Computed values

4H-SiC [P6_3mc], B_C-Sc_Si complex, 4H polytype, charge 0, on the C site with 4 Si at 1.88 to 1.90 Å and the Si site with 4 C at 1.88 to 1.89 Å by r²SCAN (remark: such values missed their lab check) -> ΔEB(C 1s) w.r.t. perfect bulk (initial-state approx., 1 atom, 3.6 Å from defect center) 0.40 eV